Computed values

r2SCAN+rVV10 predicts that hexagonal K3Bi(0001) on trigonal ZrS2(0001) has a work of separation W_sep of 0.67 J m-2, a minimum interfacial distance of 3.08 Å and a potential step due to the interface dipole of -3.02 eV.